First-principles data

transition-state theory on r2SCAN+rVV10 predicts that the reaction Ru(tmm)(CO)3 → Ru(tmm)(CO)2* + CO* (Ru(tmm)(CO)3 = tricarbonyl(trimethylenemethane)ruthenium) at a full inhibitor layer of imidazole (bound by imidazole → C3H3N2* + ½ H2; 4.4 per nm²), less one molecule per cell, on bare Ru(0001) (1.57 nm² cell, gas at 10 Pa) (remark: not checked against measurements; from a constrained structure, not a true saddle; the inhibitors move aside, over an unknown barrier; the product can fall back, so it assumes a further step that takes 1 s; the top may be a constrained point on the way into the layer; with estimated vibrations) has a log10 of the net rate per site in s⁻¹, ignoring competing reactions (150 °C) of -7.4, a log10 of the net rate per site in s⁻¹, ignoring competing reactions (250 °C) of -8.6 and a log10 of the net rate per site in s⁻¹, ignoring competing reactions (350 °C) of -9.5.
transition-state theory on rev-vdW-DF2//r2SCAN+rVV10 gives the reaction HfCp(OMe)3 → Hf(C5H5)(OMe)2* + OMe* (HfCp(OMe)3 = (cyclopentadienyl)trimethoxohafnium) at a full inhibitor layer of butanethiol (bound by BuSH → C4H9S* + ½ H2; 6.1 per nm²), less one molecule per cell, on bare Cu(111) (1.48 nm² cell, gas at 10 Pa) (remark: not checked against measurements; a product has no bond to the surface, and might desorb; includes a rearrangement of the surface; the inhibitors move aside, over an unknown barrier; the product can fall back, so it assumes a further step that takes 1 s; with estimated vibrations) a log10 of the net rate per site in s⁻¹, ignoring competing reactions (150 °C) of -33.4, a log10 of the net rate per site in s⁻¹, ignoring competing reactions (250 °C) of -29.2 and a log10 of the net rate per site in s⁻¹, ignoring competing reactions (350 °C) of -27.1.
transition-state theory on r2SCAN+rVV10 gives the reaction Mo(CO)6 → Mo(CO)5* + CO on unpassivated a-HfO2 slab without adsorbates (1.19 nm² cell, gas at 10 Pa) (remark: this method missed its lab check on sticking probabilities; one patch of a glass that a learned potential made) a log10 of the net rate per site in s⁻¹, ignoring competing reactions (150 °C) of 1.1, a log10 of the net rate per site in s⁻¹, ignoring competing reactions (250 °C) of 0.8, a log10 of the net rate per site in s⁻¹, ignoring competing reactions (350 °C) of 0.5 and a log10 of the net rate per site in s⁻¹, ignoring competing reactions (450 °C) of 0.3.
transition-state theory on optB88-vdW//r2SCAN+rVV10 predicts that the reaction [C2H5O]* + Ru(tmm)(CO)3 → [C2H5O]Ru(tmm)(CO)2* + CO (Ru(tmm)(CO)3 = tricarbonyl(trimethylenemethane)ruthenium) at a full inhibitor layer of ethanol (bound by EtOH → C2H5O* + ½ H2; 6.7 per nm²) on bare W(110) (1.48 nm² cell, gas at 10 Pa) (remark: not checked against measurements; from a constrained structure, not a true saddle; the final products' energy is unknown; with estimated vibrations) has a log10 of the net rate per site in s⁻¹, ignoring competing reactions (150 °C) of -59.6, a log10 of the net rate per site in s⁻¹, ignoring competing reactions (250 °C) of -48.9 and a log10 of the net rate per site in s⁻¹, ignoring competing reactions (350 °C) of -41.6.
transition-state theory on optB88-vdW//r2SCAN+rVV10 predicts that the reaction O-[C3H9Si]* + NiCp2 → O-Ni(C5H5)* + [C3H9Si]C5H5 (NiCp2 = bis(cyclopentadienyl)nickel) at a full inhibitor layer of (dimethylamino)trimethylsilane (bound by SiMe3(NMe2) + H* → SiC3H9* + C2H7N; 2.8 per nm²) on amorphous SiO2 with 4.1 OH per nm² (1.45 nm² cell, gas at 10 Pa) (remark: not checked against measurements; its electronic state is in doubt; one patch of a glass that a learned potential made; the slab has a lower form; with estimated vibrations) has a log10 of the net rate per site in s⁻¹, ignoring competing reactions (150 °C) of -30.0, a log10 of the net rate per site in s⁻¹, ignoring competing reactions (250 °C) of -24.3 and a log10 of the net rate per site in s⁻¹, ignoring competing reactions (350 °C) of -20.3.
transition-state theory on rev-vdW-DF2//r2SCAN+rVV10 gives the reaction Mo(CO)6 → Mo(CO)5* + CO* at a full inhibitor layer of hexafluoroacetylacetone (enol) (bound by Hhfac → C5HO2F6* + ½ H2; 2.8 per nm²) on pristine (100) surface of TiN (1.78 nm² cell, gas at 10 Pa) (remark: not checked against measurements; from a constrained structure, not a true saddle; its electronic state is in doubt; the final products' energy is unknown; with estimated vibrations) a log10 of the net rate per site in s⁻¹, ignoring competing reactions (150 °C) of -61.0, a log10 of the net rate per site in s⁻¹, ignoring competing reactions (250 °C) of -49.7 and a log10 of the net rate per site in s⁻¹, ignoring competing reactions (350 °C) of -42.0.
transition-state theory on ωB97M-V//r2SCAN+rVV10 gives the reaction Ru(dmpd)* + H2 → RuH* + Hdmpd on β-Si3N4(0001) with 6.0 OH and 6.0 NH per nm², carrying the product of O-H* + Ru(dmpd)2 → O-Ru(dmpd)* + Hdmpd (1.50 nm² cell, gas at 10 Pa) (remark: not checked against measurements; a spin crossing wasn't calculated; the precursor's own reaction is doubtful; the product can fall back, so it assumes a further step that takes 1 s; the saddle may be that of another motion; the slab has a lower form) a log10 of the net rate per site in s⁻¹, ignoring competing reactions (150 °C) of -11.0, a log10 of the net rate per site in s⁻¹, ignoring competing reactions (250 °C) of -11.0, a log10 of the net rate per site in s⁻¹, ignoring competing reactions (350 °C) of -9.6 and a log10 of the net rate per site in s⁻¹, ignoring competing reactions (450 °C) of -7.0.
transition-state theory on optB88-vdW//r2SCAN+rVV10 predicts that the reaction MoOF3* + H2 → MoHF3(OH)* on disordered RuO2 layer on Ru(0001), with 3.8 OH per nm² (a model of ruthenium's native oxide), carrying the product of O-H* + MoOF4 → O-MoOF3* + HF (1.57 nm² cell, gas at 10 Pa) (remark: not checked against measurements; its electronic state is in doubt; one patch of a glass that a learned potential made; the product can fall back, so it assumes a further step that takes 1 s; with estimated vibrations) has a log10 of the net rate per site in s⁻¹, ignoring competing reactions (150 °C) of -24.7, a log10 of the net rate per site in s⁻¹, ignoring competing reactions (250 °C) of -22.2, a log10 of the net rate per site in s⁻¹, ignoring competing reactions (350 °C) of -20.6 and a log10 of the net rate per site in s⁻¹, ignoring competing reactions (450 °C) of -19.4.
transition-state theory on rev-vdW-DF2//r2SCAN+rVV10 predicts that the reaction Ge-H* + SiCl4 → Ge-SiCl3* + HCl on Ge(100)-(2×1), with one H on each dimer atom (1.28 nm² cell, gas at 10 Pa) (remark: this method missed its lab check on sticking probabilities; with estimated vibrations) has a log10 of the net rate per site in s⁻¹, ignoring competing reactions (150 °C) of -15.4, a log10 of the net rate per site in s⁻¹, ignoring competing reactions (250 °C) of -12.4, a log10 of the net rate per site in s⁻¹, ignoring competing reactions (350 °C) of -10.3 and a log10 of the net rate per site in s⁻¹, ignoring competing reactions (450 °C) of -8.8.
transition-state theory on HSE06-D3(BJ)//r2SCAN+rVV10 predicts that the reaction O-H* + Ru(EtCp)(dmpd) → O-Ru(EtCp)* + Hdmpd (Ru(EtCp)(dmpd) = (2,4-dimethylpentadienyl)(ethylcyclopentadienyl)ruthenium) on hydroxylated m-ZrO2(-111) with 4.5 × 10¹⁴ bridging OH/cm² (1.33 nm² cell, gas at 10 Pa) (remark: r2SCAN+rVV10 missed its lab check on sticking probabilities) has a log10 of the net rate per site in s⁻¹, ignoring competing reactions (150 °C) of -3.2, a log10 of the net rate per site in s⁻¹, ignoring competing reactions (250 °C) of -2.5, a log10 of the net rate per site in s⁻¹, ignoring competing reactions (350 °C) of -2.1 and a log10 of the net rate per site in s⁻¹, ignoring competing reactions (450 °C) of -1.8.